First-principles data

transition-state theory on RPBE with r2SCAN+rVV10's prefactor predicts that a single niobium adatom at an A-type step, with its square microfacet, on Ir(111) (remark: the same calculation in r2SCAN+rVV10 missed its lab check on barriers) has a jump rate per path parallel to the step at its foot, 25 °C of 0.0014 s⁻¹, a jump rate per path parallel to the step at its foot, 100 °C of 1.8 s⁻¹, a jump rate per path parallel to the step at its foot, 250 °C of 6500 s⁻¹ and a jump rate per path parallel to the step at its foot, 400 °C of 600000 s⁻¹.

transition-state theory on RPBE with r2SCAN+rVV10's prefactor gives a single manganese adatom at an A-type step, with its square microfacet, on Zn(0001) (remark: the same calculation in r2SCAN+rVV10 missed its lab check on barriers; the adatom is metastable, as it's lower once it enters or rearranges the surface; only a scale, as the barrier is under 3 kT) a jump rate per path parallel to the step at its foot, 25 °C of 5.7e+11 s⁻¹, a jump rate per path parallel to the step at its foot, 100 °C of 7.8e+11 s⁻¹, a jump rate per path parallel to the step at its foot, 250 °C of 1.1e+12 s⁻¹ and a jump rate per path parallel to the step at its foot, 400 °C of 1.3e+12 s⁻¹.